Calculated properties

When a C atom (in C2H3O2; bonded to 2 O and C) of reacted acetic acid (split into C2H3O2 (on In and Zn) and H (on O)) on pristine surface of amorphous InGaZnO4 (coverage 0.86 per nm²) is calculated with PBEsol ΔSCF on r2SCAN+rVV10 geometries (remark: not checked against measurements; one small patch, and a learned potential made the glass; other products may be lower; less sure, as electrons probably drifted into a level that the hole pulls down), the core-level C 1s binding-energy shift (relative to C bonded to 2 O and C in gaseous AcOH) is -0.68 eV.
We ran r2SCAN ΔSCF on r2SCAN+rVV10 geometries on a C atom (bonded to 3 H and C; one of 4 alike) of intact adsorbed Zr(NEtMe)4 on hydroxylated α-Al2O3(0001), with 15.3 bridging OH per nm² (coverage 0.73 per nm²) (remark: not checked against measurements) and found that its core-level C 1s binding-energy shift (relative to C bonded to 3 H and C in gaseous Zr(NEtMe)4) is -1.09 eV, its initial-state part of the C 1s shift (relative to C bonded to 3 H and C in gaseous Zr(NEtMe)4) is -0.27 eV and its final-state (screening) part of the C 1s shift (relative to C bonded to 3 H and C in gaseous Zr(NEtMe)4) is -0.82 eV.
We ran RPBE ΔSCF on r2SCAN+rVV10 geometries on a C atom (bonded to O, and to Ir of the surface) of intact adsorbed CO on bare Ir(111) surface (coverage 0.98 per nm²) (remark: not checked against measurements) and found that its core-level C 1s binding-energy shift (relative to C bonded to O in gaseous CO, after adding the adsorbate-free surface's work function) is -4.82 eV.
We ran RPBE ΔSCF on r2SCAN+rVV10 geometries on a C atom (bonded to H and 2 C, and to 2 W of the surface; C-C 1.48 to 1.52 Å, C-surface W 2.29 to 2.49 Å) of intact adsorbed RuCp2 on bare W(110) surface (coverage 0.88 per nm²) (remark: not checked against measurements; partly dissociated, with a bond stretched by over 18%) and found that its core-level C 1s binding-energy shift (relative to C bonded to H, 2 C and Ru in gaseous RuCp2, after adding the adsorbate-free surface's work function) is -0.43 eV.
We ran HSE06 ΔSCF on r2SCAN+rVV10 geometries on a C atom (in C4H10Ga; bonded to 2 H, C and Ga; one of 2 alike) of the adsorbed product of the step O-H* + GaEt3 → O-GaEt2* + C2H6 on α-cristobalite SiO2(101) with 4.9 single silanols per nm² (coverage 0.61 per nm²) (remark: not checked against measurements; the product may have lower forms) and found that its core-level C 1s binding-energy shift (relative to C bonded to 2 H, C and Ga in gaseous GaEt3) is -0.36 eV.
When a C atom (bonded to H and 2 C; one of 2 alike) of intact adsorbed (benzene)(1,3-cyclohexadiene)ruthenium on Mo(110), with half a layer of O in threefold hollows (2×1) (coverage 0.89 per nm²) is calculated with r2SCAN ΔSCF on r2SCAN+rVV10 geometries (remark: not checked against measurements; partly dissociated, with a bond stretched by over 18%; at best metastable, as a reacted form is lower), the core-level C 1s binding-energy shift (relative to C bonded to H, 2 C and Ru in gaseous Ru(C6H6)(chd), 1.41, 1.42 and 2.21 Å from its heavy neighbours, after adding the adsorbate-free surface's work function) is -1.49 eV, the initial-state part of the C 1s shift (relative to C bonded to H, 2 C and Ru in gaseous Ru(C6H6)(chd), 1.41, 1.42 and 2.21 Å from its heavy neighbours, after adding the adsorbate-free surface's work function) is 0.54 eV and the final-state (screening) part of the C 1s shift (relative to C bonded to H, 2 C and Ru in gaseous Ru(C6H6)(chd), 1.41, 1.42 and 2.21 Å from its heavy neighbours, after adding the adsorbate-free surface's work function) is -2.03 eV.
When a C atom (in C14H16Ru; bonded to 2 C and Ru, and to 2 Ru of the surface) of reacted Ru(EtCp)2 (split into C14H16Ru (on Ru) and 2 × H (on Ru)) on bare Ru(0001) (coverage 0.99 per nm²) is calculated with r2SCAN ΔSCF on r2SCAN+rVV10 geometries (remark: not checked against measurements; other products may be lower), the core-level C 1s binding-energy shift (relative to C bonded to H, 2 C and Ru in gaseous Ru(EtCp)2, 1.43, 1.43 and 2.18 Å from its heavy neighbours, after adding the adsorbate-free surface's work function) is -0.57 eV, the initial-state part of the C 1s shift (relative to C bonded to H, 2 C and Ru in gaseous Ru(EtCp)2, 1.43, 1.43 and 2.18 Å from its heavy neighbours, after adding the adsorbate-free surface's work function) is 2.06 eV and the final-state (screening) part of the C 1s shift (relative to C bonded to H, 2 C and Ru in gaseous Ru(EtCp)2, 1.43, 1.43 and 2.18 Å from its heavy neighbours, after adding the adsorbate-free surface's work function) is -2.63 eV.
We ran RPBE ΔSCF on r2SCAN+rVV10 geometries on a C atom (bonded to H and 2 O) of intact adsorbed HCOOH on bare Co(0001) (coverage 1.19 per nm²) (remark: not checked against measurements) and found that its core-level C 1s binding-energy shift (relative to C bonded to H and 2 O in gaseous HCOOH, after adding the adsorbate-free surface's work function) is -3.42 eV.